{"formula": "a-GeS2", "case": "reaction S-S + H2O → S-OH + H-S of one molecule with one S-S bond, at one 2.05 Å bond picked for a low product, with the attacked S bonded to 2 S, and the leaving S to 1 S and 1 Ge at an angle of 98° to the bond, in the product", "xc": "r²SCAN+rVV10", "remark": "a learned potential made the glass", "Bader charge on the attacked S atom [e]": 0.57, "QTAIM charge of the leaving S atom [e]": -0.29, "Bader charge of the oxygen from the molecule [e]": -1.15, "AIM charge on the hydrogen atom being transferred [e]": -0.02}
{"formula": "C in-diffusion at Al-terminated Al3Ti(110)", "case": "1.4 C atoms/nm², from its most stable site up to 2.15 Å deep to that 2.15 to 5 Å deep", "xc": "BEEF-vdW + harmonic transition-state theory on rescaled rev-vdW-DF2 geometries and vibrations", "remark": "not checked against measurements; a whole plane shifted sideways, so it may depend on the slab's size", "log₁₀(k/s⁻¹) at 200 °C": -9.1, "log₁₀(k/s⁻¹) at 300 °C": -5.2, "log₁₀(k/s⁻¹) at 400 °C": -2.5}
{"formula": "Al3Sc", "sg": "Pm-3m", "case": "L12 structure, in biaxial tension in (110), equal strains in the plane, free along its normal", "xc": "r2SCAN", "stored elastic energy when biaxially strained by 12% [meV atom⁻¹]": 248.2}
{"formula": "c-indium sesquioxide", "case": "Hf_In-Mg_In, charge +1, spin 1/2, on the In site with 6 O at a mean 2.18 Å and the In site with 6 O at a mean 2.19 Å, about C1 symmetry, nucleus: In with 6 O at 2.13 to 2.19 Å, 2.19 Å from the atom with the most spin", "xc": "PBEsol on HSE06 geometries", "remark": "the isotropic part lacks core polarization", "isotropic hyperfine coupling constant a_iso for ¹¹⁵In [MHz]": -133, "¹¹⁵In dipolar hyperfine coupling T (A∥ = A_iso + 2T) [MHz]": -2.20}
{"formula": "a shorted capacitor of polar (Pca21) Hf0.5Zr0.5O2 (001) between Ti-ended TiN(111) electrodes", "case": "8 cation planes thick, ordered alloy, rock-salt TiN strained to fit the film, abrupt single-domain model, polarization counted from cubic fluorite, with 1/2 O removed and 1/2 F added for each outermost cation at its top interface, polarized toward the top interface", "xc": "RPBE on r²SCAN+rVV10 geometries", "remark": "not checked against measurements", "out-of-plane internal field E_int in the film (positive if parallel to the polarization) [MV/cm]": -0.6}
{"formula": "β-Si3N4", "sg": "P63/m", "case": "interstitial Ir, charge +3, atom: Si with 4 N at 1.69 to 1.80 Å, 2.8 Å from the defect", "xc": "HSE06 ΔSCF on r²SCAN geometries", "remark": "such values missed their lab check; the frozen core may make Si's shifts 10 to 20% too large", "binding-energy shift of the Si 2p photoemission peak from its position in the defect-free material [eV]": 1.85}
{"formula": "gas-phase dissociation LaEt2(OH)⁺ (rearranged) → LaEt(OH)⁺ (rearranged) + C2H5", "xc": "ωB97M-V//ωB97X-D3(BJ)", "remark": "not checked against measurements", "ΔE_diss(0 K) [eV]": 0.75}
{"formula": "H2 on Si-terminated tetragonal WSi2(112) in the presence of preadsorbed chlorine (9.6 × 10¹⁴ atoms/cm²)", "case": "1.24 nm² cell", "xc": "rev-vdW-DF2", "remark": "a stray imaginary mode, so a lower structure may lie near; the surface itself rearranges; the layer rearranges into a lower form than its reference; the search may have missed a lower arrangement of the layer; may include a further rebuilding of the surface", "H–H bond length in the adsorbate [Å]": 0.75}